{"formula": "diamond cubic Si", "sg": "Fd-3m", "case": "sulfur substitutional, neutral", "xc": "GGA-PBEsol", "remark": "rough, as its electronic state depends on the k-points; the force constants are rough; sensitive to a small gap between the defect's levels", "stretching force constant between sulfur and each of its 4 nearest silicon atoms [eV/Å²]": 1.1}